First-principles data

vdW-DF-C09 run on α-cristobalite silicon(IV) oxide [P41212], boron-for-silicon substitution, 12.5% B doping finished: cell spin magnetic moment = 1 μB, largest on-site spin moment = 0.210 μB
HSE06@PBE run on GeSi5 [Imm2], (1 0 0) slab, H-passivated thin film, t = 3.9 Å finished: electron affinity (EA) = 2.7 eV
DFT (PBE) run on TeSe2 [P43212], neutral antisite selenium on the tellurium sublattice, 24-atom host supercell finished: avg. 1NN radial relaxation around the defect (+ outward, − inward) = -0.060 Å, maximum host-atom displacement = 0.167 Å
HSEsol run on Al5PAs3Sb [Imm2], (0 1 0) slab, d_slab = 4.1 Å finished: electron affinity (EA) = 3.5 eV
DFT (PBEsol) run on NdLaTe6, sheet finished: work function φ = 5.1 eV
DFT (PBE) run on ScInGaN3 [P21/m] finished: minimum distance between any two atoms = 2.180 Å
DFT (LDA) run on BeZnSTe [Cm], (0 1 0) slab, d_slab = 3.9 Å finished: electron affinity (EA) = 2.8 eV
DFT (LDA) run on SnGeSeTe [R3m] finished: E_form = -0.3 eV/atom
DFT (PBE) run on alpha-wolfram, (1 1 1) slab, d_slab = 14.6 Å finished: surface energy γ = 3.5 J/m² [expt.: W (Im-3m): mean surface energy 2.9 J/m² (crystal-vapor)]
hybrid DFT (HSE06) run on zinc-blende CdSe [F-43m] finished: calculated largest eigenvalue gap in the neighborhood of the Fermi level = 1.568 eV, calculated HOMO-LUMO gap = 1.568 eV [expt.: band gap 1.7 eV (sphalerite, 300 K, direct)]
DFT (PBEsol) run on CsCl-type LiHg [Pm-3m], neutral vacant mercury site, 32-atom supercell, Hg-rich conditions finished: defect formation enthalpy ΔHf = 1.0 eV
MACE-MPA-0 (machine-learned potential) run on CdSn5O6 [Pmm2], neutral vacant oxygen site (site 4 of 4), 24-atom supercell, referenced to the pure elements (remark: doubtful: it includes the strain energy of another functional's geometry) finished: defect formation enthalpy ΔHf = 2.7 eV